Calculated properties

Crystal	System	Functional	Remark	d_min(O–Zn) [Å]	Longest O-Zn bond distance [Å]	Surface–adsorbate O–Al bond length [Å]
hydroxylated wurtzite ZnO(0001), with 5.6 bridging OH per nm²	surface O atom (bonded to 2 Zn, and to Al of the adsorbate; 0.2 Å above the adsorbate-free surface's top heavy atom) beside the adsorbed product of the step O-H* + AlMe2(OiPr) → O-AlMe(OiPr)* + CH4, coverage 0.92 per nm²	r2SCAN+rVV10	the slab has an unscreened polarization field; the product may have lower forms	1.95	2.14	1.74